Simulation summary

1. orthorhombic DyPoBr (#59): r2SCAN+rVV10 shifted to the HSE06 gap index of refraction along a at a wavelength of 589 nm 2.93, refractive index n along [010] at λ = 589 nm 3.31, index of refraction for c-polarized light (589 nm) 2.53